Simulation summary

V3Te2 (I4/mmm) by rVV10 → lattice constant a 3.323 Å, lattice constant c 18.10 Å, density 6.783 g/cm³, mean distance to the nearest neighbour 2.698 Å
NiPtPd$_{8}$Bi$_{2}$ (C2/m), at p = 1.5 GPa by r2SCAN meta-GGA → lattice constant a 9.315 Å, lattice constant b 8.525 Å, lattice constant c 4.898 Å, density 13.23 g/cm³, mean distance to the nearest neighbour 2.777 Å, shortest distance from Ni to its first shell of neighbours 2.770 Å